Simulation summary

LaB6 (space group No. 221), neutral Va_B center, 28-atom cell, B-rich by MACE-MPA-0 (machine-learned potential) → E_form 2.64 eV
HfSn2S4Se2, neutral Se vacancy (next to 3 Sn) in a sheet, 27-atom cell by hybrid DFT (HSE06) (remark: doubtful) → ionization potential (IP) 6.27 eV
TiSiC2 (space group No. 160), Sc_Ti center, under -1% of biaxial strain in the (0001) plane (on the ordered crystal's own axes), 1 in 16 by DFT (PBEsol) → energy of substitution 1.62 eV
Ta2O5 (space group No. 59), (100) face, 3.8 Å film by DFT (PBE) → ionization potential (IP) 6.67 eV
ScGe2SbS5 (space group No. 156), free-standing 2D crystal, 2 layers by rev-vdW-DF2 (remark: doubtful) → workfunction 6.60 eV
TaNbVN3 (space group No. 174), S_N center, 11.1% S by DFT (PBEsol) → density of states N(E) averaged over approximately EF ± 0.4 eV 0.347 states/eV per atom
ordered PtCd0.5Zn0.5 (space group No. 123), (110) face, 4.1 Å film by DFT (PBEsol) → surface formation energy 1.59 J/m2
Zr3Ru3VSi2 (space group No. 189), (10-10) face, 11.5 Å film by MACE-MPA-0 (machine-learned potential) → surface formation energy 2.37 J/m2
ordered In0.6Ga0.4P0.6As0.4 (space group No. 8), neutral P_As center (site 1 of 2), 30-atom cell, from the pure elements by DFT (PBEsol) (remark: doubtful: it includes the strain energy of another functional's geometry) → E_form -0.02 eV
ordered Sn0.25Si0.25Ge0.5 (space group No. 160), (11-20) face, 8.3 Å film, hydrogen-capped by DFT (PBE) → EA 3.63 eV
ordered Sr2Mg0.5Zn0.5B2O6 (space group No. 12) by RPBE (remark: doubtful: it includes the strain energy of another functional's geometry) → enthalpy of mixing ΔH_mix from the C2/m end members Sr2MgB2O6 and Sr2ZnB2O6 1.593 meV per atom
Ga2O3 (space group R-3), (11-20) surface, 5.1 Å film by r²SCAN+D4 → theoretical band-gap energy 2.86 eV [experiment: bulk Ga2O3 (C2/m): band gap 4.9 eV (direct)]
PtNiCu2 (space group No. 12) by optB88-vdW → density of states N(E) averaged over approximately EF ± 0.2 eV 0.603 states/eV per atom
Mg2ZnO3 (space group No. 12), (100) face, 19.2 Å film by PBE+D3(BJ) → ionization potential (IP) 5.32 eV
SnS2 (space group No. 122), (110) face, 5.7 Å film by RPBE+D3 → EA 3.86 eV [experiment: SnS2 (P-3m1): electron affinity 4.16 eV (single crystal, 300 K, slight surface contamination, possible band bending, XPS and IPES)]
ordered Ba0.5Ca0.5Al4 (space group No. 65), Cs_Ba center, 1 in 4 by DFT (PBE) → density of states N(E) averaged over approximately EF ± 0.4 eV 0.287 states/eV per atom
TiCrC2 (space group No. 166), neutral Va_Cr center, 28-atom cell by DFT (r2SCAN) → mean outward NN displacement Δr around the defect 0.032 Å, maximum displacement of a host atom from its unrelaxed position 0.086 Å
SnO2 (space group No. 87), (100) face, 16.0 Å film by DFT (PBEsol) → surface formation energy 0.89 J/m2
Ti4CN3 (space group No. 12) by DFT (LDA) → density of states N(E) averaged over approximately EF ± 0.2 eV 0.347 states/eV per atom
In3Se2S (space group Cm), sheet, 1 layer by rev-vdW-DF2 → ionization potential (IP) 6.16 eV
Zr2Ni (space group I4/mcm), (101) surface, 8.0 Å film by DFT (r2SCAN) (remark: doubtful: it includes the strain energy of another functional's geometry) → surface formation energy 1.85 J/m2
rock-salt TiN (space group Fm-3m), (110) surface, 10.4 Å film by DFT (PBE) (remark: doubtful: it includes the strain energy of another functional's geometry) → surface formation energy 2.67 J/m2
FeCo2, (0001) film, about 12 Å thick ({111} on the underlying cubic axes), with Pd for the outermost Co by DFT (LDA) → workfunction 5.26 eV
ordered Ge0.25Si0.75O2 (space group No. 65) by rSCAN → theoretical largest energy gap near the Fermi level 4.772 eV, theoretical energy gap between occupied and unoccupied states 4.772 eV
α-Ti (space group No. 194), (0001) face, 6.9 Å film by PET-OMat-S (machine-learned potential) → surface formation energy 1.73 J/m2 [experiment: Ti (P63/mmc): mean surface energy 1.7 J/m²]
Sc2CO (space group P-6m2) by MACE-MPA-0 (machine-learned potential) → heat of formation -1.87 eV/atom
MgGeN2 (space group No. 166) by DFT (PBE) (remark: doubtful: it includes the strain energy of another functional's geometry) → heat of formation -0.32 eV/atom
Bi2Se3 (space group No. 62), (100) face, 5.8 Å film by hybrid DFT (HSE06) → EA 4.23 eV
Pt3Au (space group No. 221) by DFT (PBE) (remark: doubtful: it includes the strain energy of another functional's geometry) → heat of formation 0.09 eV/atom
BeZn2SSe2 (space group No. 156), (11-20) face, 7.6 Å film by DFT (r2SCAN) → ionization potential (IP) 6.15 eV
MnFe2 (space group P-3m1), (0001) surface, 9.5 Å film by DFT (PBEsol) (remark: doubtful) → surface formation energy 2.99 J/m2
ordered Cd0.25Hg0.5Zn0.25S (space group No. 8) by DFT (PBE) (remark: doubtful) → heat of formation -0.40 eV/atom